r²SCAN predicts that Al4BNP4 in R3m has a calculated bandgap energy of 0.94 eV.
r²SCAN+rVV10 gives MnGeSb2O8 in Cmmm (remark: not the ground state) a formation enthalpy of -1.75 eV atom⁻¹.
LDA predicts that Mg2PbZnTe4 in Cm has a harmonic average of the effective mass of holes over crystal directions of 0.544 mₑ.
PET-MAD-S 1.6 (machine-learned potential) gives HfWZr2C4 in R-3m (remark: without LO-TO splitting) a highest-frequency Γ mode without LO–TO splitting of 676 cm-1.
v2-sregTM gives GdVO4 in I41/amd a calculated bandgap energy of 3.07 eV.
MACE-MPA-0 (machine-learned potential) predicts that Mg4S2SeTe in P3m1 has a lowest ω_opt(Γ) (< 0 if imaginary) of 39.20 cm-1.
PBEsol predicts that Sc5AsO4 in Immm has a lowest ω_opt(Γ) (< 0 if imaginary) of -83.41 cm-1.
PBEsol predicts that magnetite (Fe3O4) in Fd-3m (+1% uniaxial strain along [110]) has a DOS near EF (about ±0.4 eV) of 0.508 states/eV per atom, a spin polarization near the Fermi level of -67.54 %, a largest local magnetic moment (spin contribution) of 3.495 μ_B, a ΔE vs. the undeformed cell of 0.465 meV per atom and a σ (uniaxial, tension positive) of 1.572 GPa. When unstrained Fe3O4 (Fd-3m) is measured, the ordered moment is 3.82 μB (for Fe, A site, polarized neutron diffraction).
HSE06 predicts that TaMoW6 in Cmmm has a volume of 16.0 Å³ per atom.
SevenNet-l3i5 (machine-learned potential) gives Cu4SnSb in P4mm (remark: without LO-TO splitting) a highest-frequency Γ mode without LO–TO splitting of 179 cm-1.
r²SCAN predicts that PuPt2Si2 in P4/nmm (+1.5% biaxial strain in the (001) plane) (remark: not the ground state) has a DOS near EF (about ±0.2 eV) of 0.666 states/eV per atom, a spin polarization near the Fermi level of 39.63 %, a largest local magnetic moment (spin contribution) of 4.981 μ_B, a ΔE vs. the undeformed cell of 4.226 meV per atom and a mean in-plane stress σ∥ (positive = tensile) of 2.676 GPa.
GW (G0W0@r²SCAN) gives C5H6N2O5 in P-1 (at 2 GPa) a calculated bandgap energy of 4.83 eV.